{"formula": "Si-I", "case": "Mg_{Si} center, charge 0, spin 1, about C3v symmetry, nucleus: Si with 4 Si at 2.34 to 2.36 Å, 5.78 Å from the atom with the most spin, mean of 3 alike", "xc": "HSE06", "remark": "the isotropic part lacks core polarization", "isotropic ²⁹Si hyperfine coupling a [MHz]": -1.86, "axial ²⁹Si hyperfine coupling b (A∥ = a + 2b) [MHz]": -0.61}